{"compound": "bare Ru(0001)", "system": "reaction RuCpEt(CO)2 → Ru(C5H5)Et(CO)* + CO* (RuCpEt(CO)2 = dicarbonyl(cyclopentadienyl)(ethyl)ruthenium) at a full inhibitor layer of butanethiol (bound by BuSH → C4H9S* + ½ H2; 5.7 per nm²), 1.57 nm² cell, gas at 10 Pa", "method": "transition-state theory on r2SCAN+rVV10", "remark": "not checked against measurements; a structure isn't fully relaxed; a surface atom is drawn up, over an unknown barrier; from a constrained structure, not a true saddle; the inhibitors move aside, over an unknown barrier; with estimated vibrations", "log10 of the prefactor of the reaction from the adsorbed state in s⁻¹ (250 °C)": 11.1, "log10 of the rate constant of the reaction from the adsorbed state in s⁻¹ (250 °C)": -40.3}
{"compound": "bare W(110)", "system": "reaction [C5H4N]* + Mo(CO)6 → [C5H4N]Mo(CO)5* + CO at a full inhibitor layer of pyridine (bound by pyridine → C5H4N* + ½ H2; 4.7 per nm²), less one molecule per cell,, 1.48 nm² cell, gas at 10 Pa", "method": "transition-state theory on r2SCAN+rVV10", "remark": "not checked against measurements; from a constrained structure, not a true saddle; other bonds change too; the top may be a constrained point on the way into the layer; with estimated vibrations", "log10 of the prefactor of the reaction from the adsorbed state in s⁻¹ (250 °C)": 10.4, "log10 of the rate constant of the reaction from the adsorbed state in s⁻¹ (250 °C)": -2.3}
{"compound": "a-Si3N4 with an areal density of 4.3 per nm² for NH2 and 4.3 per nm² for NH", "system": "reaction N-H* + APTES → N-Si(OEt)2(C3H8N)* + EtOH (APTES = (3-aminopropyl)triethoxysilane), 1.16 nm² supercell, gas pressure 10 Pa", "method": "transition-state theory on r2SCAN+rVV10", "remark": "this method missed its lab check on sticking probabilities; a higher saddle may lie on the way; crowded by its periodic images; its edge-sharing tetrahedra may be unusually reactive; one patch of a glass that a learned potential made; the slab has a lower form; with estimated vibrations", "log10 of the prefactor of the reaction from the adsorbed state in s⁻¹ (250 °C)": 12.2, "log10 of the rate constant of the reaction from the adsorbed state in s⁻¹ (250 °C)": -1.0}
{"compound": "bare TiN(100)", "system": "reaction [C4H10O3P]* + Ru(tmm)(CO)3 → [C4H10O3P]Ru(tmm)(CO)2* + CO (Ru(tmm)(CO)3 = tricarbonyl(trimethylenemethane)ruthenium) at a full inhibitor layer of butylphosphonic acid (bound by BuPO3H2 → PC4H10O3* + ½ H2; 5.6 per nm²), less one molecule per cell,, 1.78 nm² cell, gas at 10 Pa", "method": "transition-state theory on r2SCAN+rVV10", "remark": "not checked against measurements; from a constrained structure, not a true saddle; with estimated vibrations", "log10 of the prefactor of the reaction from the adsorbed state in s⁻¹ (250 °C)": 11.3, "log10 of the rate constant of the reaction from the adsorbed state in s⁻¹ (250 °C)": -26.7}